| Crystal | System | Functional | Remark | Isotropic ²⁷Al hyperfine coupling a [MHz] | Axial ²⁷Al hyperfine coupling b (A∥ = a + 2b) [MHz] |
|---|---|---|---|---|---|
| α-Al$_2$O$_3$ | carbon–gallium complex ($\mathrm{C_{Al}}$–$\mathrm{Ga_{Al}}$), charge +3, spin 1, about C1 symmetry, nucleus: Al with 6 O at 1.83 to 2.00 Å, 3.26 Å from the atom with the most spin | HSE06 | the isotropic part lacks core polarization | -14.8 | 0.63 |
| AlN | manganese substituting for aluminum ($\mathrm{Mn_{Al}}$), charge +1, spin 3/2, about Cs symmetry, nucleus: Al with 4 N at 1.87 to 1.94 Å, 3.11 Å from the atom with the most spin, mean of 2 alike | PBEsol on HSE06 geometries | the isotropic part lacks core polarization | 7.03 | 1.01 |